Computed values

Crystal	Case	Method	Remark	Result
adsorbate-free Ir(111)	Cl atom (bonded to 3 Ir of the surface) of reacted WCl6 (split into Cl5W (on Ir) and Cl (on Ir)), coverage 0.98 × 10¹⁴ cm⁻²	PBEsol ΔSCF on r2SCAN+rVV10 geometries	not checked against measurements; other products may be lower	ΔE_B(Cl 2p3/2) relative to W-bonded Cl in WCl6 gas with the surface's pre-adsorption work function added -1.25 eV
α-quartz SiO2(0001) with a geminal silanol density of 9.7 nm⁻²	Cl atom (bonded to Ta; Cl-Ta 2.31 Å; one of 4 alike) of intact adsorbed TaCl5, coverage 0.70 × 10¹⁴ cm⁻²	HSE06 ΔSCF on r2SCAN+rVV10 geometries	not checked against measurements	Cl 2p3/2 XPS chemical shift with respect to the Cl atom of gas-phase TaCl5 that is bound to Ta and lies 2.27 Å from its non-hydrogen neighbour -1.50 eV
amorphous HfO2 with a surface OH density of 6.7 nm⁻²	Cl atom (bonded to Hf of the surface) of reacted HCl (split into Cl (on Hf) and H (on O)), coverage 0.84 × 10¹⁴ cm⁻²	PBEsol ΔSCF on r2SCAN+rVV10 geometries	not checked against measurements; one small patch, and a learned potential made the glass; other products may be lower	Cl 2p3/2 binding energy minus that of Cl bonded to H in gaseous HCl -4.38 eV
bare amorphous InGaZnO4 substrate	Cl atom (bonded to Ga of the surface) of reacted Si2Cl6 (split into Cl5Si2 (on O and Zn) and Cl (on Ga)), coverage 0.86 × 10¹⁴ cm⁻²	HSE06 ΔSCF on r2SCAN+rVV10 geometries	not checked against measurements; one small patch, and a learned potential made the glass; other products may be lower	Cl 2p3/2 binding energy minus that of Cl bonded to Si in gaseous Si2Cl6 -1.75 eV
O-precovered Ru(0001) (0.25 ML, hcp sites, 2×2)	Cl atom (bonded to Hf) of intact adsorbed HfCl4, coverage 0.99 × 10¹⁴ cm⁻²	RPBE ΔSCF on r2SCAN+rVV10 geometries	not checked against measurements	ΔE_B(Cl 2p3/2) relative to Hf-bonded Cl in HfCl4 gas with the surface's pre-adsorption work function added -2.27 eV
bare Mo(110)	Cl atom (in Cl3Si; bonded to Si, and to Mo of the surface) of the adsorbed product of the step SiCl4 → SiCl3* + Cl*, coverage 0.89 per nm²	RPBE ΔSCF on r2SCAN+rVV10 geometries	not checked against measurements; the product may have lower forms	ΔE_B(Cl 2p3/2) relative to Si-bonded Cl in SiCl4 gas with the surface's pre-adsorption work function added -2.81 eV
clean (0001) face of Al2O3 in the alpha phase	Cl atom (bonded to Si, and to Al of the surface) of intact adsorbed SiCl4, coverage 0.73 × 10¹⁴ cm⁻²	PBEsol ΔSCF on r2SCAN+rVV10 geometries	not checked against measurements; at best metastable, as a reacted form is lower	Cl 2p3/2 binding energy minus that of Cl bonded to Si in gaseous SiCl4 -0.01 eV
clean NiSi(010) surface (indexed in Pnma with b as the shortest axis)	Cl atom (bonded to Si of the surface) of reacted SiMe2Cl2 (split into C2H6ClSi (on Ni and Si) and Cl (on Si)), coverage 0.89 × 10¹⁴ cm⁻²	PBEsol ΔSCF on r2SCAN+rVV10 geometries	not checked against measurements; the thin slab distorts; the surface is metastable, as it has a lower form; other products may be lower	core-level Cl 2p3/2 binding-energy shift (relative to Cl bonded to Si in gaseous SiMe2Cl2, after adding the adsorbate-free surface's work function) -2.28 eV